Calculated properties

Q: What does r2SCAN+D3(BJ) give for Sc2InGaO6 (scandium indium gallium oxide) [No. 146] (ε_[1-100] = +3%, uniaxial)?
A: The conduction-band effective mass is 0.44 m0.

Q: What does PBE+D3(BJ) give for Ga3InTe2Se2 [No. 156] ((0001) in-plane biaxial strain of -1%)?
A: The conduction-band effective mass is 0.09 m0.

Task: estimate the LDA result for TlPbI3 [Pm-3m].
Answer: conduction-band effective mass 0.13 m0

Q: What does PBE give for NaNbO3 (sodium niobium oxide) [No. 38] (ε_[010] = -2%, uniaxial)?
A: The conduction-band effective mass is 0.49 m0.

Task: estimate the GFN1-xTB (tight binding) result for GeSi5 [No. 10] (at 2 GPa).
Answer: conduction-band effective mass 0.38 m0

Task: estimate the mBJ result for HfZr2TiO8 (hafnium zirconium titanium oxide) [No. 21] ((001) in-plane biaxial strain of -3%).
Answer: conduction-band effective mass 1.17 m0

Q: What does PBEsol give for TiSiC2 [No. 160] (ε_[0001] = +1.6%, uniaxial) (remark: doubtful)?
A: The conduction-band effective mass is 0.79 m0.

Q: What does mBJ give for tetragonal PbTiO3 [P4mm] (+0.8% biaxial strain in the (110) plane) (remark: doubtful)?
A: The conduction-band effective mass is 1.12 m0.

Task: estimate the PBEsol result for Mn2ZrTiO6 (manganese zirconium titanium oxide) [No. 146].
Answer: conduction-band effective mass 2.21 m0

Q: What does r2SCAN+rVV10 give for Sn3SiO8 [No. 47] ((010) in-plane biaxial strain of -2%)?
A: The conduction-band effective mass is 0.24 m0.

Task: estimate the PBE result for ZrSiC2 [No. 186].
Answer: conduction-band effective mass 0.50 m0

Task: estimate the LDA result for Ba3Sn2 [P43212] (-0.5% uniaxial strain along [001]) (remark: doubtful: the k-points may have missed a band edge, or a crossing of bands).
Answer: conduction-band effective mass 1.07 m0